WTaSe4 (P-6m2), -0.75% strain applied along the [11-20] axis by PBE+D3(BJ) -> electronic density of states near the Fermi level (within about 0.2 eV) 0.417 states/eV per atom, energy difference ΔE with respect to the unstrained lattice 0.659 meV/atom, stress along the uniaxial loading direction (positive for tension) -1.249 GPa